DFT results

hydroxylated wurtzite ZnO(0001), with 5.6 bridging OH per nm², reaction O-H* + ZrCp(NMe2)3 → O-Zr(C5H5)(NMe2)2* + HNMe2 (first ligand exchange), 1.08 nm² cell by r²SCAN+rVV10 (remark: other bonds change too; the polar slab has an unscreened field) → d(Zr-O) of the new bond, product 1.88 angstrom